First-principles data

r2SCAN run on Pt₇ZnSi₂ [No. 139] finished: orbital-resolved DOS at EF for Pt 5d (eV⁻¹ per Pt atom) = 0.39, orbital-resolved DOS at EF for Zn 3d (eV⁻¹ per Zn atom) = 0.009, orbital-resolved DOS at EF for Si 3p (eV⁻¹ per Si atom) = 0.19
r2SCAN run on ZrTi₂InC [No. 123] finished: orbital-resolved DOS at EF for Zr 4d (eV⁻¹ per Zr atom) = 0.51, orbital-resolved DOS at EF for Ti 3d (eV⁻¹ per Ti atom) = 0.77, orbital-resolved DOS at EF for In 5s (eV⁻¹ per In atom) = 0.003, orbital-resolved DOS at EF for In 5p (eV⁻¹ per In atom) = 0.034, orbital-resolved DOS at EF for C 2p (eV⁻¹ per C atom) = 0.040
r2SCAN run on SrBi₂ScO₆ [No. 146] finished: orbital-resolved DOS at EF for Sr 4d (eV⁻¹ per Sr atom) = 0.006, orbital-resolved DOS at EF for Bi 6s (eV⁻¹ per Bi atom) = 0.069, orbital-resolved DOS at EF for Bi 6p (eV⁻¹ per Bi atom) = 0.012, orbital-resolved DOS at EF for Sc 3d (eV⁻¹ per Sc atom) = 0.022, orbital-resolved DOS at EF for O 2p (eV⁻¹ per O atom) = 0.063
r2SCAN run on Sr₂Zn₄Ge₃Bi [No. 115] finished: orbital-resolved DOS at EF for Sr 4d (eV⁻¹ per Sr atom) = 0.099, orbital-resolved DOS at EF for Zn 3d (eV⁻¹ per Zn atom) = 0.007, orbital-resolved DOS at EF for Ge 4s (eV⁻¹ per Ge atom) = 0.020, orbital-resolved DOS at EF for Ge 4p (eV⁻¹ per Ge atom) = 0.27, orbital-resolved DOS at EF for Bi 6s (eV⁻¹ per Bi atom) = 0.034, orbital-resolved DOS at EF for Bi 6p (eV⁻¹ per Bi atom) = 0.23
r2SCAN run on LaIrCuGa5 [Imm2] finished: orbital-resolved DOS at EF for La 5d (eV⁻¹ per La atom) = 0.53, orbital-resolved DOS at EF for La 4f (eV⁻¹ per La atom) = 0.13, orbital-resolved DOS at EF for Ir 5d (eV⁻¹ per Ir atom) = 0.40, orbital-resolved DOS at EF for Cu 3d (eV⁻¹ per Cu atom) = 0.11, orbital-resolved DOS at EF for Ga 4s (eV⁻¹ per Ga atom) = 0.055, orbital-resolved DOS at EF for Ga 4p (eV⁻¹ per Ga atom) = 0.23
r2SCAN run on BaAu₂Zn₉ [No. 141] finished: orbital-resolved DOS at EF for Ba 5d (eV⁻¹ per Ba atom) = 0.87, orbital-resolved DOS at EF for Au 5d (eV⁻¹ per Au atom) = 0.062, orbital-resolved DOS at EF for Zn 3d (eV⁻¹ per Zn atom) = 0.006
r2SCAN run on Sc₅PtZn₄ [No. 123] finished: orbital-resolved DOS at EF for Sc 3d (eV⁻¹ per Sc atom) = 0.98, orbital-resolved DOS at EF for Pt 5d (eV⁻¹ per Pt atom) = 0.20, orbital-resolved DOS at EF for Zn 3d (eV⁻¹ per Zn atom) = 0.019
r2SCAN run on ordered Zr₀.₇₅Ti₀.₂₅Zn₂ [No. 160] finished: orbital-resolved DOS at EF for Zr 4d (eV⁻¹ per Zr atom) = 0.80, orbital-resolved DOS at EF for Ti 3d (eV⁻¹ per Ti atom) = 0.88, orbital-resolved DOS at EF for Zn 3d (eV⁻¹ per Zn atom) = 0.013
r2SCAN run on Pd₈AuSi₂ [No. 1] finished: orbital-resolved DOS at EF for Pd 4d (eV⁻¹ per Pd atom) = 0.30, orbital-resolved DOS at EF for Au 5d (eV⁻¹ per Au atom) = 0.16, orbital-resolved DOS at EF for Si 3p (eV⁻¹ per Si atom) = 0.39
r2SCAN run on V₃Rh₇ [No. 12] finished: orbital-resolved DOS at EF for V 3d (eV⁻¹ per V atom) = 0.93, orbital-resolved DOS at EF for Rh 4d (eV⁻¹ per Rh atom) = 0.57
r²SCAN+rVV10 run on La₄PSe₃ [No. 139] finished: orbital-resolved DOS at EF for La 5d (eV⁻¹ per La atom) = 0.69, orbital-resolved DOS at EF for La 4f (eV⁻¹ per La atom) = 0.15, orbital-resolved DOS at EF for P 3p (eV⁻¹ per P atom) = 0.087, orbital-resolved DOS at EF for Se 4p (eV⁻¹ per Se atom) = 0.055
r2SCAN run on Rh₄Pt₃ [No. 44] finished: orbital-resolved DOS at EF for Rh 4d (eV⁻¹ per Rh atom) = 1.62, orbital-resolved DOS at EF for Pt 5d (eV⁻¹ per Pt atom) = 1.18
r2SCAN run on YAg₄Ga₂ [No. 65] finished: orbital-resolved DOS at EF for Y 4d (eV⁻¹ per Y atom) = 0.97, orbital-resolved DOS at EF for Ag 4d (eV⁻¹ per Ag atom) = 0.069, orbital-resolved DOS at EF for Ga 4s (eV⁻¹ per Ga atom) = 0.063, orbital-resolved DOS at EF for Ga 4p (eV⁻¹ per Ga atom) = 0.61
r2SCAN run on FeNi5Pt6 [Cmmm] finished: orbital-resolved DOS at EF for Fe 3d (eV⁻¹ per Fe atom) = 0.32, orbital-resolved DOS at EF for Ni 3d (eV⁻¹ per Ni atom) = 1.15, orbital-resolved DOS at EF for Pt 5d (eV⁻¹ per Pt atom) = 0.47
r2SCAN run on Zr₃CSb [No. 63] finished: orbital-resolved DOS at EF for Zr 4d (eV⁻¹ per Zr atom) = 0.64, orbital-resolved DOS at EF for C 2p (eV⁻¹ per C atom) = 0.079, orbital-resolved DOS at EF for Sb 5s (eV⁻¹ per Sb atom) = 0.009, orbital-resolved DOS at EF for Sb 5p (eV⁻¹ per Sb atom) = 0.093
r2SCAN run on full-Heusler Co₂CrGe finished: orbital-resolved DOS at EF for Co 3d (eV⁻¹ per Co atom) = 0.28, orbital-resolved DOS at EF for Cr 3d (eV⁻¹ per Cr atom) = 1.15, orbital-resolved DOS at EF for Ge 4s (eV⁻¹ per Ge atom) = 0.025, orbital-resolved DOS at EF for Ge 4p (eV⁻¹ per Ge atom) = 0.14